Computed values

When A15 Mo3Ge (space group Pm-3n) is calculated with r²SCAN-L, the density of states within about 0.4 eV of the Fermi energy is 0.515 states/eV per atom.
We ran optPBE-vdW on Cr₂HfZrTa₂C₆ (space group Pmn2₁) (2 + 2 superlattice) (remark: not the ground state) and found that its density of states within about 0.4 eV of the Fermi energy is 0.439 states/eV per atom, its spin polarization ratio near the Fermi energy is 37.15 % and its largest on-site spin moment is 2.021 μ_B.
We ran PBEsol on Y₃ZrIr₄ (space group P4/mmm) and found that its density of states within about 0.4 eV of the Fermi energy is 0.474 states/eV per atom.
When LuScNAs (space group P2₁/m) (2 + 2 superlattice) is calculated with PBEsol, the density of states within about 0.4 eV of the Fermi energy is 0.303 states/eV per atom.